Calculated properties

Formula  Symmetry  System  Theory  Calculated bandgap energy [eV]
NaAuClI  Pmm2  -  r²SCAN+rVV10  1.1
K3RbSeTe4  Imm2  -1.5% biaxial strain in the (001) plane, other dimensions held  PBE  0.9